formula & system & functional & remark & solute binding energy relative to a substitutional site in bulk RuAl, negative if bound [eV] \\
\hline
Al-substituting Zn at the [001] symmetric tilt Σ5 (310) grain boundary in CsCl-type RuAl & one Al atom replaced by solute per 0.84 nm² of GB, 3.2 Å from the boundary plane & r2SCAN & not checked against measurements & -0.13 \\